Calculated properties

α-cristobalite SiO2(101) surface with 4.9 single silanols/nm², etch step (*O)3SiBr + HCl(g) → (*O)2SiBrCl + *OH (HCl breaking the Si-O back bond), 1.63 nm² cell by r2SCAN+rVV10 (remark: this method missed its lab check on barriers) -> barrier height ΔE‡ above the adsorbed pre-reaction complex 1.83 eV